[r2SCAN with HSE06 band edges] Zn2WO4 in C2/c, point defect W_i (remark: further charges may be stable): transition level ε(+3/+2) measured from the VBM = 0.30 eV, transition level ε(+3/+2) measured down from the CBM = 1.57 eV
[hybrid DFT (HSE06)] Ba2AlNbO6 in Fm-3m, Ti on Nb's site: transition level ε(+1/−1) measured from the VBM = 0.66 eV, transition level ε(+1/−1) measured down from the CBM = 3.83 eV